First-principles data

With r²SCAN, we obtain for K_Tl[0] in KTlS (P21/m) (36-atom supercell, referenced to the pure elements) a formation enthalpy of -0.93 eV.
Calculations on Nb5Te4 (I4/m) with HSE yield an E_f of -0.52 eV per atom.